Calculated properties

Q: What does r²SCAN-D4/SMD//B3LYP-D4 give for the aqueous cleavage of the Ge-O bond of GeF3-OSi(OH)3 (a cluster model of a silicate of Ge) by HF with H3O⁺ (3 further explicit waters, etchant at 1 mol/L, its parts already together, associative path) (remark: this method missed its lab check)?
A: The Gibbs energy barrier at 25 °C (largest rise from the reactants or any minimum reached first) is 38.2 kJ/mol and the log10 of the Eyring rate per bond in s⁻¹ (25 °C, 1 mol/L of preassociated etchant) is 6.1.

Q: What does rev-vdW-DF2 give for an ordered monolayer of the carboxylic acid C12H24O2 (R-COOH → RCOO* + ½ H2, R = undecyl) on bare Al(111) (4.15 molecules per nm², 2 per cell) (remark: this kind of calculation missed its lab check; such tilts were far too large)?
A: The mean tilt of the tails from the surface normal is 42.5 degrees.